When Ti2MoWC2 (P3m1) (2 + 2 superlattice) is calculated with PBEsol, the density of states within about 0.4 eV of the Fermi level is 0.532 states/eV per atom.